compound  space group  theory  remark  result
Ti5Ge3C  P63/mcm  r²SCAN  -  elastic constant C11 313 GPa; elastic constant C12 86.9 GPa; elastic constant C13 72.2 GPa; elastic constant C33 276 GPa; elastic constant C44 108 GPa
Al4SrTe7  Pmn21  r²SCAN+rVV10  -  elastic constant C11 36.5 GPa; elastic constant C12 12.5 GPa; elastic constant C13 5.9 GPa; elastic constant C22 44.5 GPa; elastic constant C23 2.8 GPa; elastic constant C33 39.8 GPa
Sc2HfZrAs4  P2/m  r²SCAN  -  elastic constant C46 29.0 GPa
RhNiNb  Amm2  r²SCAN  -  elastic constant C44 104 GPa; elastic constant C55 79.8 GPa; elastic constant C66 119 GPa
CuCoTiS4  Imma  r²SCAN  -  elastic constant C11 171 GPa; elastic constant C12 65.9 GPa; elastic constant C13 75.0 GPa; elastic constant C22 188 GPa; elastic constant C23 86.0 GPa; elastic constant C33 160 GPa
Pt2Pd4La2P  I4/mmm  r²SCAN  elastically unstable  elastic constant C11 160 GPa; elastic constant C12 144 GPa; elastic constant C13 105 GPa; elastic constant C33 183 GPa; elastic constant C44 -22.8 GPa; elastic constant C66 38.3 GPa
C10H16N2O4  P21  r²SCAN+rVV10  -  elastic constant C44 4.7 GPa; elastic constant C55 3.4 GPa; elastic constant C66 5.5 GPa; elastic constant C15 2.1 GPa; elastic constant C25 -0.7 GPa; elastic constant C35 0.4 GPa
MnPt2Zn8  Immm  r²SCAN  -  elastic constant C44 46.3 GPa; elastic constant C55 82.7 GPa; elastic constant C66 5.8 GPa
CuCoZr2  P21/m  r²SCAN  -  elastic constant C11 187 GPa; elastic constant C12 96.9 GPa; elastic constant C13 103 GPa; elastic constant C22 156 GPa; elastic constant C23 112 GPa; elastic constant C33 148 GPa
Pt2Ta  Cmcm  r²SCAN  -  elastic constant C11 474 GPa; elastic constant C12 191 GPa; elastic constant C13 165 GPa; elastic constant C22 455 GPa; elastic constant C23 165 GPa; elastic constant C33 418 GPa
HgP2  P21/c  r²SCAN  -  elastic constant C44 19.5 GPa; elastic constant C55 37.7 GPa; elastic constant C66 44.7 GPa; elastic constant C15 -5.2 GPa; elastic constant C25 5.9 GPa; elastic constant C35 4.4 GPa
Ga4GeS7  Pc  r²SCAN  -  elastic constant C46 -0.5 GPa
VSe2F5  P-1  r²SCAN+U+rVV10  -  elastic constant C45 0.4 GPa; elastic constant C46 -0.3 GPa; elastic constant C56 15.7 GPa
Sn2La5Si  Pbam  r²SCAN  -  elastic constant C44 34.3 GPa; elastic constant C55 34.1 GPa; elastic constant C66 23.3 GPa
Sn2MnBaF8  P-1  r²SCAN+U+rVV10  -  elastic constant C24 5.9 GPa; elastic constant C25 -6.4 GPa; elastic constant C26 -2.4 GPa; elastic constant C34 -4.2 GPa; elastic constant C35 -12.6 GPa; elastic constant C36 3.8 GPa
Ir4Sc4Y5  I4/m  r²SCAN  -  elastic constant C11 102 GPa; elastic constant C12 78.1 GPa; elastic constant C13 79.7 GPa; elastic constant C33 115 GPa; elastic constant C44 24.2 GPa; elastic constant C66 16.1 GPa